DFT results

rev-vdW-DF2 predicts that SiFI3 adsorbed on Si-terminated tetragonal MoSi2(112) (remark: an adsorbate has partly split) has a minimum adsorbate–surface I–Si distance of 2.59 Å, a F–Si bond length in the adsorbate of 1.63 Å and a longest silicon-iodine bond length in the adsorbate of 3.09 Å.